At the r²SCAN level, interstitial sulfur (Sᵢ) in ruthenium (P6₃/mmc, hexagonal) (S₂ partial pressure of 1 bar, provided no compound precipitates) (remark: not checked against measurements; the small cell strains the interstitial, raising its energy) shows a log10 of the solubility in S atoms per host atom (100 °C) of -51.5, a log10 of the solubility in S atoms per host atom (400 °C) of -31.0 and a log10 of the solubility in S atoms per host atom (800 °C) of -21.4.